Computed values

[r2SCAN on r2SCAN+rVV10 geometries] methyl-terminated OSG (SiCOH) with Me/Si = 1.0 (Si22C22O33H66 cell), reaction Si-CH3 + NH3 → Si-NH2 + CH4 of one molecule with one Si-CH3 bond, mean from a sample of 2 typical bonds (remark: barely checked against measurements; the glass is a bond-switching model; probably about 0.2 eV too low, to judge by coupled cluster on molecules; the molecule may have easier ways to react; at some sites it includes the molecule's move from another atom, where it may react more easily): Ea (from the molecule's lowest state next to the bond) = 2.04 eV